Computed values

With optB86b-vdW, we obtain for a MoS<sub>2</sub> monolayer on a polar single-layer CuInP<sub>2</sub>Se<sub>6</sub> substrate (2×2/1×1 stack, matching strain applied to the polar layer, its Cu-free side facing MoS<sub>2</sub> and its polarization P pointing away) (remark: not checked against measurements) an interlayer binding energy of 20.41 meV/Å², an interlayer spacing between the facing atomic planes of 3.340 Å and an electrostatic potential step (vacuum above minus below) of -0.427 V.
With scalar-relativistic r2SCAN, we obtain for an isolated system of one neutral rubidium atom and one neutral ruthenium atom (spin-polarized (unrestricted), lowest state found) an expectation value of S² (1.3 Å apart) of 0.75, an expectation value of S² (1.4 Å apart) of 0.76, an expectation value of S² (1.5 Å apart) of 0.75, an expectation value of S² (1.6 Å apart) of 0.75, an expectation value of S² (1.8 Å apart) of 0.76 and an expectation value of S² (2 Å apart) of 0.80.
With HSE06 ΔSCF on r2SCAN geometries, we obtain for an In atom (neighbours O at 2.12, 2.18, 2.24, 2.26 and 2.30 Å; H at 1.85 Å; nearest metal In at 3.09 Å; 1.85 Å from the defect) at an O vacancy holding one H (charge +1; as H on metal; the missing O was bonded to 3 In; nearest metals In at 2.1 Å, In at 2.3 Å, In at 2.6 Å, In at 2.9 Å and In at 3.3 Å) in a-In–Ga–Zn–O with cation ratio In:Ga:Zn = 5:1:6 (remark: not checked against measurements; a learned potential made the glass; without the cell's charged background, about 0.2 eV higher per unit of positive charge) a core-level In 3d binding-energy shift (relative to its element's mean in the defect-free film) of 0.13 eV.
Calculations on the reaction SiCl3I* → SiCl2I* + Cl* on Si-terminated Mo3Si(110) with rev-vdW-DF2 (remark: not checked against measurements; an adsorbed state has a lower form, perhaps behind a barrier) yield a reaction energy (each species adsorbed separately) of -1.35 eV.
With HSE06 (partly with r2SCAN force constants) + T-matrix and Boltzmann transport, we obtain for V_P in B3 AlP (q = +3, defect density 1×10²⁰ cm⁻³, without phonon-carrier scattering) (remark: the same calculation in r2SCAN missed its lab check on dopants that give free carriers; the defect's scattering is probably a little low; a lower structure may have been missed; this charge state may not be the stable one) a mean phonon-defect scattering rate (1 THz) of 0.82 ns⁻¹, a mean phonon-defect scattering rate (1.5 THz) of 4.7 ns⁻¹, a mean phonon-defect scattering rate (2 THz) of 17 ns⁻¹, a mean phonon-defect scattering rate (3 THz) of 140 ns⁻¹, a mean phonon-defect scattering rate (4 THz) of 190 ns⁻¹ and a mean phonon-defect scattering rate (6 THz) of 150 ns⁻¹.
With r2SCAN+rVV10, we obtain for ZrO<sub>2</sub> (polar orthorhombic, Pca2_1) co-doped with Gd on 3.12% and Ga on 3.12% of cation sites, with charge-compensating vacancies on 1.56% of the O sublattice (zero pressure, one Zr<sub>30</sub>GdGaO<sub>63</sub> SQS) an effective coordination number of Gd of 6.8, a mean bond length of Gd of 2.295 Å, an effective coordination number of Zr of 6.6, a mean bond length of Zr of 2.143 Å, an effective coordination number of Ga of 4.3 and a mean bond length of Ga of 1.935 Å.
With B2GP-PLYP-D3(BJ)//ωB97X-D3(BJ), we obtain for the gas-phase ion-pair formation e⁻ + Si(allyl)Cl3 → SiCl3⁻ + allyl⁺ + e⁻ (remark: not checked against measurements) a thermochemical threshold energy at 0 K of 8.42 eV.
With HSE06 on r2SCAN geometries, we obtain for an O atom (bonded to 1 Ga and 2 Zn; 3.29 Å from the defect) at an O vacancy holding two H (charge +2; as one H on metal and a hydroxyl; the missing O was bonded to 4 Zn; nearest metals Zn at 2.1 Å, Zn at 2.2 Å, Zn at 2.3 Å, Zn at 2.8 Å and Zn at 3.7 Å) in amorphous gallium zinc oxide with an atomic Ga:Zn ratio of 1:5 (remark: such values missed their lab check; a learned potential made the glass) a quadrupole coupling C_Q of ¹⁷O of 6.05 MHz.
Calculations on the band of the symmetric N-H stretch of weakly hydrogen-bonded NH2 bonded to Si (the higher in wavenumber of 2 such; 4 modes per cell) on α-cristobalite SiO<sub>2</sub>(101) with a surface NH<sub>2</sub> density of 4.9 nm⁻² (1.6 nm² per periodic cell) with r2SCAN+rVV10 (remark: one of several forms of this termination) yield a mean length of the stretching bonds of 1.015 Å, a Cartesian force constant between the bond's two atoms (along the bond) of 40.9 eV/Å² and a hydrogen-bond length from H to N of 2.47 Å.
With r2SCAN + one-dimensional multiphonon theory with HSE06 coupling, we obtain for Ir on Si's site in 4H-SiC (space group P63mc) (on the hexagonal site of Si, net spin 1 μB at charge 0 and 2 μB at charge -1) (remark: from an extrapolated curve; such values missed their lab check badly, and real capture can be far faster) a direct multiphonon capture cross-section at 300 K (electron capture at charge 0) of 4.4e-16 cm².
Calculations on the aqueous cleavage of the Si-O bond of Si(OH)3-OH by HF with acetic acid (3 further explicit waters, etchant at 1 mol/L, its parts already together, associative path) with PBE0-D3(BJ)/SMD//B3LYP-D4 (remark: this method missed its lab check) yield a Gibbs energy barrier at 25 °C (largest rise from the reactants or any minimum reached first) of 47.4 kJ/mol and a log10 of the Eyring rate per bond in s⁻¹ (25 °C, 1 mol/L of preassociated etchant) of 4.5.
With RPBE on rescaled r2SCAN geometries, we obtain for the Ti_Al–Ti_Al defect pair in CuAl<sub>2</sub> (space group I4/mcm) (θ phase structure, 96-site supercell, 2.72 Å apart, on lattice sites 2.69 Å apart, sharing no host neighbours) (remark: not checked against measurements; may not be converged with the k-mesh) a binding energy (positive if they attract) of -0.053 eV.
With B2GP-PLYP-D3(BJ)//ωB97X-D3(BJ), we obtain for the gas-phase dissociative ionization e⁻ + GaH(OtBu) → Ga(OtBu)⁺ + H + 2 e⁻ (remark: not checked against measurements) a thermochemical threshold energy at 0 K of 9.76 eV.
Calculations on an O atom (bonded to N, and to Al of the surface) of intact adsorbed N2O on amorphous Al2O3 with 7.2 F per nm² (coverage 0.90 per nm²) with PBEsol ΔSCF on r2SCAN+rVV10 geometries (remark: its lab check passed, but had no case like this; one small patch, and a learned potential made the glass; the surface is metastable, as it has a lower form) yield a core-level O 1s binding energy (from the vacuum level of the adsorbate-free surface, calibrated to one measured line) of 542.68 eV and a core-level O 1s binding-energy shift (relative to the substrate's own line) of 4.94 eV.
With r2SCAN, we obtain for Mn solute at the fcc Ir Σ5 (001) twist grain boundary (areal solute density 1/0.74 nm⁻²) (remark: not checked against measurements) a free-surface segregation energy from a substitutional site in bulk Ir (negative if bound) (solute left where the cleavage finds it) of -0.36 eV.
Calculations on a free-standing HfO<sub>2</sub> slab (parent phase: polar orthorhombic Pca21, orientation: (001), cation layers: 6) (polar c axis, 2 HCl adsorbed on each surface per 26 Å² cell, surfaces labeled by the as-cut polarization) with HSE06 on r2SCAN+rVV10 geometries (remark: not checked against measurements; the film left that phase as it relaxed, and what it became depends on the search; sensitive to the arrangement of H) yield a vacuum level at the polarization's positive face minus that at its negative face of -0.01 eV.
Calculations on substitutional aluminum on the nitrogen site (Al<sub>N</sub>) in Nb<sub>2</sub>N (space group P-31m) (most favorable crystallographically distinct site, rich conditions limited only by the pure elements or spontaneous vacancies, no other intermetallics or compounds included) with PBEsol on r2SCAN geometries (remark: not checked against measurements) yield a solution energy (Nb-rich, Al from bulk Al) of 3.74 eV and a solution energy (N-rich, Al from bulk Al) of 6.95 eV.
With r2SCAN, we obtain for an O atom (bonded to 1 In, 1 Ga and 2 Zn; to 1 In, 1 Ga and 1 Zn without the defect; 2.53 Å from the defect) at interstitial H (charge -1; as a hydroxyl; nearest metals Zn at 2.3 Å, Zn at 2.5 Å, In at 2.6 Å, In at 2.6 Å and Ga at 3.0 Å) in InGaZnO<sub>4</sub> (amorphous, quench rate = 3 K/ps) (remark: such values missed their lab check; a learned potential made the glass; it may ionize in a larger cell; metals trap two of the electrons, and in HSE06 such forms are almost never as stable as charge +1) a quadrupole coupling C_Q of ¹⁷O of -2.00 MHz and a field-gradient asymmetry η of 0.62.
With r2SCAN, we obtain for an O atom (neighbours Ga at 1.83 Å (which has 3 O), Ga at 1.89 Å (5 O), Ga at 1.99 Å (5 O); 2.93 Å from the defect) at an O vacancy (charge +1; the missing O was bonded to 3 Ga; nearest metals Ga at 1.8 Å, Ga at 1.8 Å, Ga at 2.1 Å, Ga at 3.6 Å and Ga at 3.7 Å) in amorphous indium gallium oxide with an atomic In:Ga ratio of 1:5 (remark: a learned potential made the glass; this form is never the stable one in HSE06) a net s spin on the atom (in its PAW sphere) of 0.006 electrons and a net p spin on the atom (in its PAW sphere) of 0.058 electrons.
Calculations on V_Si near the interface of Si<sub>0.5</sub>Ge<sub>0.5</sub> grown pseudomorphically on Si(001) (3.4 Å into the Si from interface 1, at a site bonded to 4 Si) with HISS (remark: one site in one model; the defect moves or rebonds away from this site; the same calculation in HSE06 missed its lab check) yield an effective correlation energy U (charge 0) of 0.41 eV and an effective correlation energy U (charge -1) of 0.26 eV.
With PBE0-D3(BJ), we obtain for the gas-phase reaction Al(CH3CH(CH2)CH3)F2 → Al(CH3)F2 + CH3CHCH2 (remark: the same calculation in ωB97M-V missed its lab check on main-group barriers) an activation enthalpy at 298 K (one step) of 148.4 kJ/mol and an activation entropy at 298 K and 1 bar (one step) of -5 J/(mol K).
With TASK on r2SCAN geometries, we obtain for the I3 (T2) stacking fault on (0001) in GaN (space group P63mc) (repeated every 52 Å) (remark: not checked against measurements) a theoretical band gap narrowing of 0.080 eV, a valence band edge relative to the perfect crystal's of 0.040 eV and a conduction band edge relative to the perfect crystal's of -0.040 eV.
With one-shot HSE06 on r2SCAN+rVV10 orbitals and geometries, we obtain for a free-standing (100) slab of monoclinic (P21/c) Hf<sub>0.5</sub>Zr<sub>0.5</sub>O<sub>2</sub> with 6 cation layers (Hf and Zr occupying alternate planes, +1.5% equibiaxial strain, adsorbate-free) (remark: not checked against measurements; the k-mesh can miss a band edge) an electron affinity (from the bulk band edge, mean of both faces) of 3.22 eV.
Calculations on Sc in place of Al paired with a vacancy of N at the 180° domain wall on (11-20) in wurtzite AlN (the armchair inversion boundary, charge +1, defect at (0.333, 0.667, 0) and (0.333, 0.667, -0.5) of the non-polar parent's cell, one defect per 107 Å² of wall, wall moving held flat) with HSE06 on r2SCAN+rVV10 geometries (remark: not checked against measurements; uncorrected for its images' field, which can attract the wall) yield a barrier for the wall to step through the defect (easier direction) of 1.646 eV, a barrier for the wall to step through the defect (harder direction) of 1.673 eV, a highest overall climb for the wall to pass the defect (easier direction) of 2.209 eV and a highest overall climb for the wall to pass the defect (harder direction) of 2.442 eV.